DFT results

Q: What does HSE06 give for a •N≡Si2Al dangling bond with an added H, near the interface of Si$_{3}$N$_{4}$ on polar-face Al$_{0.25}$Ga$_{0.75}$N (Al$_{0.25}$Ga$_{0.75}$N(0001) metal face/a-Si$_{3}$N$_{4}$ interface 1, 1.1 Å into the Si$_{3}$N$_{4}$) (remark: one site in one model; a lower structure may be missing; not checked against measurements)?
A: The binding energy of H relative to an interstitial H 5.7 Å into the amorphous Si$_{3}$N$_{4}$, E$_{F}$ at the Al$_{0.25}$Ga$_{0.75}$N midgap (positive = bound) is 1.23 eV.